formula  space group  case  method  remark  result
NiIrGe₂  Pmn2₁, no. 31  -  revPBE  -  density of states within about 0.2 eV of the Fermi level 0.187 states/eV per atom
CrHf₃N₄  C2/m, no. 12  in the unit cell of Ti₃CrN₄  r2SCAN meta-GGA  -  density of states within about 0.2 eV of the Fermi level 0.281 states/eV per atom; spin polarisation near the Fermi level -23.94 %; largest spin moment on one atom 1.303 μB
rock-salt indium monoselenide  -  -  r2SCAN meta-GGA  -  density of states within about 0.2 eV of the Fermi level 0.482 states/eV per atom; mean Fermi velocity 8.463 10⁵ m/s
Al₄NiPt₃  R3, no. 146  -2.4% equibiaxial strain in (0001)  DFT (PBEsol)  doubtful  density of states within about 0.2 eV of the Fermi level 0.184 states/eV per atom